optB88-vdW//r²SCAN+rVV10 predicts that a full inhibitor layer of 1-hexene (bound by BuCHCH2 → C6H11* + ½ H2) on bare W(110) (1.48 nm² cell, 3.4 molecules per nm²) (remark: r2SCAN+rVV10 missed its lab check on layers' densities and losses) has a mean energy of reaction per molecule of -1.44 eV and a reaction energy for reinstating the most weakly bound molecule in the layer of -0.52 eV.
ωB97M-V//r²SCAN+rVV10 gives a full inhibitor layer of bis(dimethylamino)dimethylsilane (bound by SiMe2(NMe2)2 + H* → SiC4H12N* + C2H7N) on amorphous SiO2 with 4.1 OH/nm² (in-plane cell area 1.45 nm², areal density of 2.1 molecules/nm²) (remark: r2SCAN+rVV10 missed its lab check on layers' densities and losses; one patch of a glass that a learned potential made; the slab has a lower form) a mean energy of reaction per molecule of -1.19 eV and a reaction energy for reinstating the most weakly bound molecule in the layer of -1.27 eV.
r²SCAN+rVV10 predicts that a full inhibitor layer of 1-octanethiol (bound by OctSH → C8H17S* + ½ H2) on bare copper(111) (in-plane cell area 1.48 nm², areal density of 6.1 molecules/nm²) (remark: this method missed its lab check on layers' densities and losses) has a mean energy of reaction per molecule of -1.91 eV and a reaction energy for reinstating the most weakly bound molecule in the layer of -2.49 eV.
r²SCAN+rVV10 predicts that a full inhibitor layer of ethanethiol (bound by EtSH + OH* → C2H5S* + H2O) on amorphous Al2O3 with 7.2 OH/nm² (in-plane cell area 1.11 nm², areal density of 4.5 molecules/nm²) (remark: this method missed its lab check on layers' densities and losses; one patch of a glass that a learned potential made; the full layer is unfavourable at 200 °C and 100 Pa; the slab has a lower form) has a mean energy of reaction per molecule of 0.22 eV and a reaction energy for reinstating the most weakly bound molecule in the layer of 0.13 eV.
RPBE//r²SCAN+rVV10 gives a full inhibitor layer of benzaldehyde (bound by benzaldehyde → C7H5O* + ½ H2) on bare ruthenium(0001) (in-plane cell area 1.57 nm², areal density of 2.5 molecules/nm²) (remark: r2SCAN+rVV10 missed its lab check on layers' densities and losses) a mean energy of reaction per molecule of -0.30 eV and a reaction energy for reinstating the most weakly bound molecule in the layer of 0.37 eV.